{"compound": "NiCr2S4", "space_group": "C2/m", "method": "r2SCAN, averaged at 300 K", "mean hole mass [mₑ]": 0.71}
{"compound": "cesium potassium scandium iodide (Cs2KScI6)", "space_group": "Fm-3m", "method": "r2SCAN+rVV10, averaged at 300 K", "mean hole mass [mₑ]": 1.51}
{"compound": "Sn3Te2I2", "space_group": "R-3m", "method": "r2SCAN+rVV10, averaged at 300 K", "mean hole mass [mₑ]": 0.18}
{"compound": "Rb2TeSe2", "space_group": "Cmc21", "method": "r2SCAN+rVV10, averaged at 300 K", "mean hole mass [mₑ]": 1.30}
{"compound": "potassium tin oxide (K2Sn2O3)", "space_group": "R-3m", "method": "r2SCAN, averaged at 300 K", "mean hole mass [mₑ]": 12.12}
{"compound": "α-zirconium nitride chloride", "method": "r2SCAN+D4, averaged at 300 K", "mean hole mass [mₑ]": 0.76}
{"compound": "Mg3Ga2O6", "space_group": "C2/m", "method": "a calculation of effective masses (r2SCAN on HSE06's structure, without spin-orbit coupling)", "mean hole mass [mₑ]": 1.91, "density-of-states mass of the electrons [mₑ]": 0.33, "electron mass in the lightest direction [mₑ]": 0.32, "electron mass in the heaviest direction [mₑ]": 0.35, "electrons' distance to the next band at their edge [eV]": 3.68, "density-of-states mass of the holes [mₑ]": 4.63}
{"compound": "NaAcS2", "space_group": "R-3m", "method": "a calculation of effective masses (r2SCAN on HSE06's structure, without spin-orbit coupling)", "mean hole mass [mₑ]": 1.77, "density-of-states mass of the electrons [mₑ]": 1.44, "electron mass in the lightest direction [mₑ]": 0.60, "electron mass in the heaviest direction [mₑ]": 0.63, "electrons' distance to the next band at their edge [eV]": 2.42, "density-of-states mass of the holes [mₑ]": 7.80}
{"compound": "strontium phosphide (SrP)", "space_group": "P-62m", "method": "r2SCAN, averaged at 300 K", "mean hole mass [mₑ]": 0.682}
{"compound": "lithium iodide (LiI3)", "space_group": "R32", "method": "r2SCAN+D4, averaged at 300 K", "mean hole mass [mₑ]": 1.17}
{"compound": "ClInS", "space_group": "R-3m", "method": "r2SCAN, averaged at 300 K", "mean hole mass [mₑ]": 1.54}
{"compound": "antiperovskite HNa3Te", "method": "r2SCAN, averaged at 300 K", "mean hole mass [mₑ]": 0.86}
{"compound": "rhombohedral double perovskite Ba2BiO6Sb", "method": "a calculation of effective masses (r2SCAN on HSE06's structure, without spin-orbit coupling)", "mean hole mass [mₑ]": 0.82, "density-of-states mass of the electrons [mₑ]": 0.78, "electron mass in the lightest direction [mₑ]": 0.37, "electron mass in the heaviest direction [mₑ]": 0.39, "electrons' distance to the next band at their edge [eV]": 2.47, "density-of-states mass of the holes [mₑ]": 3.02}
{"compound": "Zn3(BO3)2", "space_group": "Pnnm", "method": "r2SCAN, averaged at 300 K", "mean hole mass [mₑ]": 1.52}
{"compound": "yttrium copper telluride (YCuTe2)", "space_group": "P3m1", "method": "a calculation of effective masses (r2SCAN on HSE06's structure, without spin-orbit coupling)", "mean hole mass [mₑ]": 0.49, "density-of-states mass of the electrons [mₑ]": 1.775, "electron mass in the lightest direction [mₑ]": 0.48, "electron mass in the heaviest direction [mₑ]": 1.35, "electrons' distance to the next band at their edge [eV]": 1.76, "density-of-states mass of the holes [mₑ]": 1.246}
{"compound": "KMn2SbSe", "space_group": "I4mm", "method": "r2SCAN+rVV10, averaged at 300 K", "mean hole mass [mₑ]": 0.40}